W(110) with a (2×1) overlayer of 0.5 ML O in threefold hollow sites, reaction MoCl5 → MoCl4* + Cl* at a full inhibitor layer of butanethiol (bound by BuSH → C4H9S* + ½ H2; 5.3 per nm²), A = 1.70 nm² per cell | optB88-vdW//r2SCAN+rVV10 (remark: not checked against measurements; a higher saddle may lie on the way; an inhibitor lifts off the surface, over an unknown barrier; an unconfirmed saddle; includes a rearrangement of the surface; the adsorbed precursor is ionized, so this holds only at about one per cell; the inhibitors move aside, over an unknown barrier) | activation barrier (from the adsorbed state) 2.27 eV
amorphous Ta2O5 with 4.7 OH per nm², carrying the product of O-H* + MoO2(acac)2 → O-MoO2(acac)* + Hacac, reaction MoO2(acac)* + H2 → MoHO2* + Hacac, 1.27 nm² cell | optB88-vdW//r2SCAN+rVV10 (remark: not checked against measurements; one patch of a glass that a learned potential made; the precursor's own reaction is doubtful; the reference surface relaxed to a lower form; the slab has a lower form) | activation barrier (from the adsorbed state) 1.40 eV | transition-state energy (relative to the separated reactants) 1.27 eV | reaction energy (from the separated reactants to the adsorbed products) 0.14 eV | reaction energy (from the separated reactants to the separated products) 1.86 eV | desorption energy of the gaseous product 1.72 eV
non-crystalline SiO<sub>2</sub> (OH coverage 4.1 nm⁻²) carrying the adduct of O-H* + Ru(cymene)(chd) → O-Ru(cymene)(chd·H)*, reaction Ru(cymene)(chd·H)* + H2 → Ru(chd·H)(H2)* + cymene (with further changes of bonds), A = 1.45 nm² per cell | optB88-vdW//r2SCAN+rVV10 (remark: not checked against measurements; a lower path may exist; one patch of a glass that a learned potential made; the precursor's own reaction is doubtful; the saddle covers only part of the step; the slab has a lower form) | activation barrier (from the adsorbed state) 1.40 eV | transition-state energy (relative to the separated reactants) 1.21 eV
clean TiN(100) surface, reaction 2 PC4H10O3* → PC4H10O2* + PC4H9O3* + HO* at a full inhibitor layer of butylphosphonic acid (bound by BuPO3H2 → PC4H10O3* + ½ H2; 5.6 per nm²), A = 1.78 nm² per cell | optB88-vdW//r2SCAN+rVV10 (remark: r2SCAN+rVV10 missed its lab check on layers' densities and losses) | activation barrier 2.64 eV
amorphous WO3 with 4.1 OH per nm² (a model of tungsten's native oxide), reaction Si(nPr)(OMe)3 → Si(nPr)(OMe)2* + OMe* (Si(nPr)(OMe)3 = trimethoxy(propyl)silane), 1.46 nm² cell | r2SCAN+rVV10 (remark: this method missed its lab check on barriers; a higher saddle may lie on the way; an unconfirmed saddle; one patch of a glass that a learned potential made) | activation barrier (from the adsorbed state) 1.02 eV | transition-state energy (relative to the separated reactants) -0.24 eV
clean (111) facet of Cu, reaction Ru(dmpd)2 → Ru(dmpd)* + dmpd* (Ru(dmpd)2 = bis(2,4-dimethylpentadienyl)ruthenium), A = 1.48 nm² per cell | rev-vdW-DF2//r2SCAN+rVV10 (remark: r2SCAN+rVV10 missed its lab check on barriers; from a constrained structure, not a true saddle) | activation barrier (from the adsorbed state) 1.74 eV | transition-state energy (relative to the separated reactants) 0.90 eV
clean (0001) facet of Co, reaction Mo(NtBu)2(NMe2)2 → C12H29MoN4* + H* (by C-H scission; Mo(NtBu)2(NMe2)2 = bis(tert-butylimido)bis(dimethylamido)molybdenum), A = 1.47 nm² per cell | RPBE//r2SCAN+rVV10 (remark: r2SCAN+rVV10 missed its lab check on barriers) | activation barrier (from the adsorbed state) 0.71 eV | transition-state energy (relative to the separated reactants) 1.94 eV
hexagonal La<sub>2</sub>O<sub>3</sub>(0001) surface with a hydroxyl density of 10.0 OH/nm², reaction C4H9S* + H* → BuSH at a full inhibitor layer of butanethiol (bound by BuSH + OH* → C4H9S* + H2O; 5.8 per nm²), A = 1.20 nm² per cell | optB88-vdW//r2SCAN+rVV10 (remark: r2SCAN+rVV10 missed its lab check on layers' densities and losses; the slab has a lower form; the surface has many forms, and lower ones may exist) | activation barrier 0.67 eV | reaction energy (to the adsorbed products) 0.53 eV | reaction energy (to the separated products) 1.51 eV | desorption energy of the gaseous product 0.98 eV